First-principles data

According to r2SCAN, fcc Ir Σ27 (1 -4 1)/(-11 -4 5) asymmetric grain boundary (θ = 35.4°) with interstitial C (number 18 of 148 candidate sites, most stable first, ranked by a machine-learned force field, solute areal density 1.06 nm⁻²) (remark: not checked against measurements) has a segregation energy vs. lowest-energy bulk site in Ir (E_seg < 0: bound) of -1.78 eV.